AgMg₄Sc₃ (space group #123)
functional: SevenNet-l3i5 (machine-learned potential)
formation energy: -0.11 eV per atom

AgF₄La (space group #123)
functional: PET-MAD-S 1.6 (machine-learned potential)
formation energy: -3.35 eV per atom

Br₂INa (space group #194)
functional: hybrid DFT (HSE06)
formation energy: -0.95 eV per atom

Ge₂Sn (space group #74)
functional: hybrid DFT (HSE06)
remark: doubtful: it includes the strain energy of another functional's geometry
formation energy: 0.06 eV per atom

CoNi₄PdPt₃ (space group #42)
functional: hybrid DFT (HSE06)
remark: doubtful: it includes the strain energy of another functional's geometry
formation energy: -0.28 eV per atom

Sc5SbP3Se (space group Cm)
functional: DFT (PBEsol)
formation energy: -1.46 eV per atom

CdO₃Sn (space group #62)
functional: r2SCAN+rVV10
formation energy: -1.71 eV per atom

ordered Ca₂Au₃InAl₃.₅Ga₀.₅ (space group #121)
functional: DFT (PBEsol)
formation energy: -0.56 eV per atom

Ba₄PPt (space group #15)
functional: vdW-DF3-opt2
remark: doubtful: it includes the strain energy of another functional's geometry
formation energy: -0.68 eV per atom

LaTiAlGe2 (space group I-4m2)
functional: DFT-LDA
remark: doubtful: it includes the strain energy of another functional's geometry
formation energy: -0.66 eV per atom

GaNi₄Sc₄Si₃ (space group #10)
functional: PET-OMat-S (machine-learned potential)
formation energy: -0.72 eV per atom

Co3Cu3Ni2 (space group P2/m)
functional: SCAN+rVV10
remark: doubtful: it includes the strain energy of another functional's geometry
formation energy: 0.07 eV per atom

MoNb₂Si (space group #131)
functional: DFT (r2SCAN)
formation energy: -0.43 eV per atom

AlCaGa₅Ir (space group #99)
functional: SCAN+rVV10
remark: doubtful: it includes the strain energy of another functional's geometry
formation energy: -0.42 eV per atom

SiTi₂Zn₅ (space group #55)
functional: MACE-MPA-0 (machine-learned potential)
formation energy: -0.30 eV per atom

Mg2Si2P3As (space group C2)
functional: PBEsol+D3
remark: doubtful: it includes the strain energy of another functional's geometry
formation energy: -0.40 eV per atom

Ru4Ir (space group R-3m)
functional: PET-MAD-S 1.6 (machine-learned potential)
formation energy: 0.07 eV per atom

IrPtSi₂Zr₂ (space group #31)
functional: r2SCAN+rVV10+SOC
formation energy: -1.21 eV per atom

Ag₂Se₂SnTe (space group #36)
functional: r2SCAN+SOC
remark: doubtful: it includes the strain energy of another functional's geometry
formation energy: -0.23 eV per atom

Pt₇Sn₃ (space group #12)
functional: DFT (r2SCAN)
formation energy: -0.36 eV per atom

C₅NNb₆ (space group #162)
functional: DFT-LDA
remark: doubtful: it includes the strain energy of another functional's geometry
formation energy: -0.77 eV per atom

Cd4ZnHgTe6 (space group P1)
functional: PET-OMAD-S (machine-learned potential)
formation energy: -0.34 eV per atom

Ag₂SeSiTe₂ (space group #36)
functional: PET-OMAD-S (machine-learned potential)
formation energy: -0.06 eV per atom

AuInLa₃Mg₂Pt₂ (space group #38)
functional: DFT (r2SCAN)
formation energy: -0.94 eV per atom

LuNiPb (space group #189)
functional: SevenNet-l3i5 (machine-learned potential)
formation energy: -0.43 eV per atom

Cu₂MoTi₅ (space group #139)
functional: DFT (PBEsol)
formation energy: -0.07 eV per atom

Ca₅LiSnZn₅ (space group #44)
functional: PET-MAD-S 1.6 (machine-learned potential)
formation energy: -0.29 eV per atom

Hf₂Ni₂Ti (space group #71)
functional: hybrid DFT (HSE06)
remark: doubtful: it includes the strain energy of another functional's geometry
formation energy: -0.29 eV per atom

B3NPAs (space group Cm)
functional: hybrid DFT (HSE06)
remark: doubtful: it includes the strain energy of another functional's geometry
formation energy: -0.12 eV per atom

BiGa₄Sb₃ (space group #215)
functional: PET-MAD-S 1.6 (machine-learned potential)
formation energy: -0.18 eV per atom

Al₃Ge₂MnY₃ (space group #189)
functional: MS2
formation energy: -0.69 eV per atom

CuO₃Si (space group #51)
functional: r2SCAN+D3(BJ)
remark: not the ground state
formation energy: -2.10 eV per atom